Simulation summary

Within PBEsol on HSE06 geometries, ruthenium replacing zirconium in monoclinic O₂Zr (charge 0, spin 1, about C1 symmetry, nucleus: Zr with 7 O at 2.06 to 2.30 Å, 3.34 Å from the atom with the most spin) (remark: not checked against measurements) is found to have a quadrupole coupling eQVzz/h of ⁹¹Zr of -26.4 MHz.